Calculated properties

In6AlAs6P (space group R3m, rhombohedral), -1% (0001) biaxial strain by HSE06 -> (0001) out-of-plane strain 0.608 %